Simulation summary

- HfO2(-111) (monoclinic), bare slab with 0.8 HBr per nm² added, recoil ejection of OH from the surface, single trajectory, recoil energy 7.527 eV, whole OH group kicked along the outward surface normal, 2 O–Hf bonds to the surface, group's O atom 1.11 Å below the topmost atom, 1.31 nm² cell, 0 K: r²SCAN molecular dynamics height gain of the OH after 5.97 fs 0.54 angstrom, height gain of the OH after 12.69 fs 1.06 angstrom, height gain of the OH after 20.54 fs 1.57 angstrom, height gain of the OH after 29.46 fs 2.04 angstrom, height gain of the OH after 41.46 fs 2.56 angstrom, height gain of the OH after 54.62 fs 3.04 angstrom